* gas-phase oxidative-addition pathway from RhH(CO)3 + NH3 to RhH2(NH2)(CO)3: PW6B95-D3(BJ)//ωB97X-D3(BJ) (remark: the same calculation in ωB97M-V missed its lab check on transition metals' reaction enthalpies) H(products) − H(reactants) at 298 K 104.8 kJ/mol
* the reaction Mo(PF3)5* → Mo(PF3)4* + PF3* on Si-terminated hexagonal MoSi2(10-11): harmonic transition-state theory on r2SCAN+rVV10//rev-vdW-DF2 (remark: the same calculation in rev-vdW-DF2 missed its lab check on barriers) log10(k1/s⁻¹), forward step, T = 200 °C 4.9, log10(k1/s⁻¹), forward step, T = 300 °C 6.5, log10(k1/s⁻¹), forward step, T = 400 °C 7.6, log10 of the reverse reaction rate per site in s⁻¹ at unit coverages and 300 °C -0.6
* Cl on O's site in amorphous InGaZnO4 (cooled at 270 K/ps), at an O site originally bonded to Ga at 1.82 Å, In at 2.14 Å, In at 2.32 Å, Fermi level at the conduction band minimum, against ½Cl2 and ½O2: r²SCAN (remark: a learned potential made the glass; not checked against measurements; one site in one model; includes a lasting rearrangement of the glass) energy of formation for charge state +1 1.36 eV
* SnO2 (P42/mnm) with Nb on 3.12% of the Sn sites (8.6×10²⁰ cm⁻³), periodic array of neutral dopants, at the undoped r2SCAN lattice, no spin-orbit coupling: TASK on r2SCAN geometries (remark: not checked against measurements; dopant states pin the Fermi level, so the carrier count is an estimate) Nb character of the CBM 0.9 %, CBM spin splitting (minority − majority) 0.020 eV
* (111)-oriented CoSi2 with a bare surface ending in the atomic planes Si, Co, Si, intact adsorbed Ti(NMe2)4, adsorbed at a surface density of 0.91 × 10¹⁴ per cm²: r2SCAN on r2SCAN+rVV10 geometries post-adsorption work function φ 3.24 eV
* diamond cubic Si (space group Fd-3m), N on Si's site next to interstitial O, charge -1, C1 symmetry, atom: the defect's N, with 3 Si as neighbours: r²SCAN largest principal self-force constant with all other atoms frozen 25.7 eV/Å², second-largest eigenvalue of the single-atom Hessian (all other atoms frozen) 20.1 eV/Å², minimum principal value of the onsite force-constant tensor Φii (all other atoms clamped) 4.81 eV/Å²
* gas-phase reaction GeF4(OMe2) → GeF4 + Me2O: ωB97M(2)//PBE0-D3(BJ) (remark: not checked against measurements) ΔH_diss(298 K) of the bond 43.1 kJ/mol
* Mo/B/Mo sandwich with bcc (110) leads and an B coverage of 7.1 atoms/nm², lower layer first, close-packed rows parallel: LAK + Landauer transport (remark: the same calculation in r2SCAN missed its lab check on sharp joins of pure metals; an idealized interface) resistance–area product (RA) 0.380 fΩ m², average probability of electron reflection 29.8 %, Landauer conductance per unit area 0.7838 ×10¹⁵ S/m²
* TiSi2 (space group Fddd, No. 70), O bound to the Si vacancy, O coordinated by 1 Si and 2 Ti, vacancy formation energy included, O from H2O releasing H2, removed Si referenced to elemental Si: PBEsol on rescaled r2SCAN geometries (remark: not checked against measurements) E_sol (no ZPE) 2.49 eV, solution energy including r2SCAN zero-point energy 2.27 eV
* Ir–ligand bond scission on Al/Ir-terminated IrAl(110) (Ir(cyclo[CH2CH2CHCHCH2CHCHCH])* → Ir* + cyclo[CH2CH2CHCHCH2CHCHCH]*): RPBE//rev-vdW-DF2 (remark: this method puts whole depositions too far uphill) surface reaction energy ΔE, each adsorbate in its own cell 1.71 eV
* Al(111) clean surface, reaction MoF6 → MoF5* + F* (dissociative adsorption), surface cell area 1.10 nm²: r2SCAN+rVV10 (remark: this method missed its lab check on barriers; a barrierless path may exist) activation energy from the adsorbed state 0.21 eV, ETS relative to separated reactants -3.43 eV, reverse reaction barrier 0.11 eV
* Ru (space group P63/mmc, No. 194), Te_Ru at the (0001) I1 stacking fault: r²SCAN (remark: not checked against measurements; the reference site may not be converged) ΔE_seg (site adjacent to the fault plane, nearest position, negative = segregation favored) -0.583 eV
* wurtzite ZnO with Mg on 50% of the cation sites, with the dopants filling adjacent basal planes in turn, stress-free, Zn24Mg24O48 cell, uniform polarization reversal through the layered hexagonal structure: GGA-PBEsol (remark: not checked against measurements) polarization reversal barrier 37.4 meV per formula unit, energy difference between the reversed and initial states at fixed dopant positions 0.0 meV per formula unit
* (0001)-oriented β-Si3N4 covered by NH2 and NH species at respective areal densities of 6.0 and 6.0 per nm², etch step (*N)2(*NH)Si(CH3) + HF(g) + H2O(g) → (*N)2(*NH)SiF + CH4(g) + H2O(g) (HF replacing CH3, with H2O as the proton's relay), 1.50 nm² supercell: HSE06-D3(BJ)//r2SCAN+rVV10 with a ωB97M-V cluster correction (remark: r2SCAN+rVV10 missed its lab check on barriers) activation energy from the adsorbed state 2.28 eV, TS energy relative to isolated reactants 1.08 eV, ΔE‡_rev (from an intermediate) 3.36 eV
* gaseous SiFCl2, name: dichlorofluorosilyl radical: binary-encounter-Bethe (BEB) theory on Hartree-Fock orbitals with an ωB97M-V threshold peak value of the total electron ionisation cross-section Q_ion 9.26 Å²
* a-InGaO (In:Ga = 3:1), O atom (bonded to 3 In and 1 Ga; 2.40 Å from the defect) at interstitial H (charge +1; as a hydroxyl; nearest metals Ga at 2.4 Å, In at 2.5 Å, Ga at 2.5 Å, In at 2.6 Å and In at 3.3 Å): r²SCAN (remark: such values missed their lab check; a learned potential made the glass) ¹⁷O quadrupole coupling constant (C_Q) -0.85 MHz, η (EFG) 0.50
* gaseous SiH2FBr, name: bromofluorosilane: PBE0-D3(BJ)//ωB97X-D3(BJ) (remark: not checked against measurements) adiabatic electron affinity EA_ad 0.23 eV, negative-ion vertical detachment energy 2.45 eV
* rock-salt SnAs (space group Fm-3m), r2SCAN structure: r2SCAN + Boltzmann transport with a constant mean free path (remark: this method missed its lab check) effective carrier density derived from the magnitude of the averaged Hall coefficient at 295 K 2.42 ×10²² cm⁻³, 295 K Hall mobility per nm of MFP 2.68 cm² V⁻¹ s⁻¹
* the aqueous cleavage of the Hf-O bond of Hf(OH)3-OY(OH)2(H2O) (a cluster model of doped or mixed HfO2) by HF, 3 further explicit waters, etchant at 1 mol/L, a path on which the metal first binds the new group: ωB97M-V/SMD//B3LYP-D4 (remark: this method missed its lab check; includes the metal's uptake of water; the metal may hold too few waters; forms with a further bridge, which can be much lower, were left out) electronic energy change on forming the reactant complex from the isolated reactants -192.8 kJ/mol, electronic energy of TS1 (Hf–F bond formation) relative to the isolated reactants -177.4 kJ/mol, Eel(intermediate) − Eel(separated reactants) with the bond intact and a new non-H2O ligand on the metal -224.9 kJ/mol, Eel(TS2, Hf–O cleavage) − Eel(separated reactants) -164.2 kJ/mol, electronic energy of the post-reaction complex with respect to the separated reactants -180.3 kJ/mol
* As dangling bond with one As, one Ga and one In back-bond near the Al2O3/As-terminated In0.5Ga0.5As(001) interface, 1.3 Å from interface 2 on the In0.5Ga0.5As side, bottom As-terminated In0.5Ga0.5As(001) surface in contact with Al2O3: HISS (remark: one site in one model; one charge is only metastable; the same calculation in HSE06 failed its lab check on Si and SiC) (0/-1) charge transition level above the VBM of In0.5Ga0.5As -0.04 eV
* COS on amorphous Al2O3 with 7.2 OH/nm², non-dissociative adsorption, θ = 0.90 nm⁻²: r2SCAN+rVV10 (remark: one small patch, and a learned potential made the glass; the surface is metastable, as it has a lower form) Bader charge on the adsorbate (net, positive for electron loss) 0.00 e, vacuum-level change caused by the adsorbate 0.05 eV
* Ta at the coincidence interface of Cu(111) with β-Si3N4(0001), one solute atom per 0.50 nm², matched at 9:1 surface cells, rotated by 0°, Si3N4 strained by -0.3% and -0.3%: r²SCAN (remark: this method missed its lab check; an idealized interface, with no sites tried inside the Si3N4; the fracture surfaces are metastable; the conductor would break within itself first; includes a transfer of charge that parted faces wouldn't have) solute-induced change in the work of separation per solute atom in the Rice-Wang model, solute on the Si3N4 side after fracture (negative = embrittling) -1.01 eV, ΔW_sep (solute on the Si3N4 fracture surface) -0.32 J/m²
* Cu adatom on pseudomorphic 2 ML Ag/W(110): r2SCAN+rVV10 (remark: a lower site may have been missed; the added element's arrangement is assumed) dTS(ad–Ag), shortest, lowest-barrier hop 2.47 angstrom, height above the topmost atom of the clean surface at the saddle point of the lowest-barrier hop 1.94 angstrom, Bader charge at the saddle point for the most favorable hop 0.03 e, absolute Hirshfeld spin moment of the adatom at the saddle point of the easiest hop 0.00 μB
* a-GaZnO (Ga:Zn = 1:1), Zn atom (neighbours O at 1.93, 1.99, 2.01, 2.15 and 2.17 Å; nearest metal Zn at 2.76 Å; 2.98 Å from the defect) at an O vacancy holding one H (charge 0; as H on metal; the missing O was bonded to 3 Ga; nearest metals Ga at 1.8 Å, Ga at 1.9 Å, Ga at 2.3 Å, Zn at 3.1 Å and Zn at 3.2 Å): HSE06 on r2SCAN geometries (remark: not checked against measurements; a learned potential made the glass; the isotropic part lacks core polarization; this form is never the stable one in HSE06) isotropic part of the ⁶⁷Zn hyperfine interaction 10.3 MHz, smallest-magnitude principal value of the ⁶⁷Zn hyperfine tensor 9.4 MHz, intermediate-magnitude principal value of the ⁶⁷Zn hyperfine tensor 9.5 MHz, principal ⁶⁷Zn HFCC (largest in magnitude) 12.0 MHz